Relaxed structures from a DFT study of the aqueous cleavage of the Si-N bond of Si(OH)3-NHSiH3 (a cluster model of silicon nitride) by OH⁻; no further explicit waters

They can include metastable forms and fragments. Learned potentials proposed many of the starting structures.

The reactants' complex (8 H, 1 N, 4 O and 2 Si atoms, charge -1, singlet), relaxed in B3LYP-D4 in a continuum of water:
15
pbc="F F F"
O -0.018 1.154 0.956
Si 0.139 0.981 -0.608
O 1.707 1.048 -1.189
O -0.481 2.227 -1.535
N -0.585 -0.519 -1.092
Si -1.36 -1.658 -0.058
O 1.694 -0.109 2.478
H 1.04 0.392 1.888
H 2.306 0.374 -0.839
H -1.422 2.412 -1.405
H -0.548 -0.767 -2.08
H -2.533 -1.086 0.658
H -1.838 -2.79 -0.896
H -0.455 -2.21 0.987
H 2.354 0.551 2.733

The products' complex (8 H, 1 N, 4 O and 2 Si atoms, charge -1, singlet), relaxed in B3LYP-D4 in a continuum of water:
15
pbc="F F F"
O -1.208 0.005 3.233
Si -0.531 0.404 1.751
O -1.055 -0.894 0.86
O -0.877 1.842 1.221
N 0.121 -1.057 -1.692
Si 0.541 0.531 -2.278
O 1.137 0.257 1.906
H -1.218 0.722 3.883
H -0.66 -0.958 -0.049
H 0.909 -1.688 -1.526
H -0.574 -1.563 -2.246
H 1.154 0.539 -3.636
H 1.511 1.121 -1.328
H -0.7 1.34 -2.326
H 1.451 -0.601 2.226

An intermediate (8 H, 1 N, 4 O and 2 Si atoms, charge -1, singlet), relaxed in B3LYP-D4 in a continuum of water:
15
pbc="F F F"
O 2.153 0.222 0.167
Si 0.517 0.678 -0.053
O 0.149 -0.015 1.563
O 0.033 2.213 0.516
N -0.622 -0.435 -0.777
Si -1.492 -1.651 0.065
O 0.851 1.381 -1.652
H 2.678 0.413 -0.622
H 0.82 -0.645 1.857
H -0.169 2.178 1.462
H -0.78 -0.364 -1.779
H -0.65 -2.664 0.757
H -2.489 -1.158 1.054
H -2.276 -2.401 -0.964
H 1.277 2.247 -1.595
